First-principles data

At the r2SCAN+rVV10 with HSE06 band edges level, lithium replacing strontium (Li_Sr) in orthorhombic Sr₂ZnP₂ (space group #72) shows a (-/0) level relative to the valence band maximum of 0.02 eV and a (-/0) level's depth below the conduction band minimum of 1.38 eV.

According to HSE06, niobium replacing titanium (Nb_Ti) in cubic Mg₆TiO₈ (space group #225) has a (0/+) level relative to the valence band maximum of 4.15 eV and a (0/+) level's depth below the conduction band minimum of 1.32 eV.

At the HSE06 level, iron replacing gallium (Fe_Ga) in luzonite-type In₀.₂₅Ga₀.₇₅N shows a (0/+) level relative to the valence band maximum of 0.06 eV and a (0/+) level's depth below the conduction band minimum of 2.08 eV.

According to DD-RSH-CAM, barium replacing rubidium (Ba_Rb) in rhombohedral RbNa₂TmF₆ (space group #146) (remark: further charges may be stable; 4f levels left out) has a (0/+) level relative to the valence band maximum of 11.64 eV, a (0/+) level's depth below the conduction band minimum of 1.51 eV, a (-/0) level relative to the valence band maximum of 11.79 eV and a (-/0) level's depth below the conduction band minimum of 1.36 eV.

Measurements on Si (diamond, Fd-3m) find a defect level above the valence band of 0.045 eV (for B, acceptor). At the DD-RSH-CAM level, B on Si's site in diamond cubic Si (space group Fd-3m) shows a (-/0) level relative to the valence band maximum of 0.05 eV and a (-/0) level's depth below the conduction band minimum of 1.03 eV.

According to r2SCAN with HSE06 band edges, lithium replacing calcium (Li_Ca) in orthorhombic CaMgSi (space group #62) has a (-/0) level relative to the valence band maximum of 0.01 eV and a (-/0) level's depth below the conduction band minimum of 0.29 eV.

At the PBE0 level, nitrogen replacing oxygen neighboring magnesium replacing zinc (N_O–Mg_Zn) in ZnO shows a (-/0) level relative to the valence band maximum of 1.94 eV.

According to r2SCAN+rVV10 with HSE06 band edges, a vacancy on the sulfur sublattice (V_S) in monoclinic As₂Se₂S (space group #12) (remark: further charges may be stable; From another starting structure this defect rearranged the whole cell, so a lower form exists, its energies are upper limits, and its levels may be wrong) has a (0/2+) level relative to the valence band maximum of 0.38 eV and a (0/2+) level's depth below the conduction band minimum of 0.73 eV.